DFT results

## HgAg2SiSe3Te [Cm], (010) surface plane, d_slab = 12.5 Å
vdW-DF2 results
remark: doubtful: it includes the strain energy of another functional's geometry
E_surf: 0.3 J m⁻²